r²SCAN, against HSE06's band edges predicts that a P-for-Cr substitution in tetragonal PbCrO4 (I4_1/amd) has a dopant acceptor level above the valence-band top of 0.89 eV and a defect's deepest level, from the nearer band edge of 0.89 eV.

r²SCAN+rVV10, against HSE06's band edges predicts that a Ge-for-As substitution in orthorhombic Ga4As2S3 (Cmc2_1) has a dopant acceptor level above the valence-band top of 0.50 eV and a defect's deepest level, from the nearer band edge of 0.50 eV.

r²SCAN+rVV10, against HSE06's band edges gives Li on Mg's site in Mg2CdTe3 (Cc) a dopant acceptor level above the valence-band top of 0.50 eV and a defect's deepest level, from the nearer band edge of 0.50 eV.

r²SCAN+rVV10, against HSE06's band edges predicts that a Li-for-Be substitution in orthorhombic CdBeS2 (Pna2_1) has a dopant acceptor level above the valence-band top of 0.59 eV and a defect's deepest level, from the nearer band edge of 0.59 eV.

r²SCAN+rVV10, against HSE06's band edges predicts that Te on I's site in In2HfI6 (P21/c) has a dopant acceptor level above the valence-band top of 0.78 eV and a defect's deepest level, from the nearer band edge of 0.78 eV.